optB88-vdW predicts that Li2AlGaTe2Se2 (P1) (remark: doubtful: it includes the strain energy of another functional's geometry) has an energy of mixing from Li2AlGaTe4 and Li2AlGaSe4 in the Pc structure of 12.14 meV/atom.